{"compound": "orthorhombic K4Cu4SeS3", "space_group": "No. 44", "system": "+1.2% biaxial strain in the (010) plane", "method": "PET-OMAD-S+D3(BJ) (machine-learned potential)", "frequency of the lowest Γ-point optical mode (negative values denote imaginary frequencies) [cm-1]": 67.47}
{"compound": "rhombohedral MgSnS2", "space_group": "No. 166", "system": "at 2 GPa", "method": "SevenNet-0 (machine-learned potential)", "frequency of the lowest Γ-point optical mode (negative values denote imaginary frequencies) [cm-1]": 30.07}
{"compound": "η-AuSn4", "space_group": "No. 68", "method": "DFT-HSE06", "frequency of the lowest Γ-point optical mode (negative values denote imaginary frequencies) [cm-1]": 33.44}
{"compound": "tetragonal NiAu4Cu2", "space_group": "No. 139", "method": "EAM (force field)", "frequency of the lowest Γ-point optical mode (negative values denote imaginary frequencies) [cm-1]": -40.20}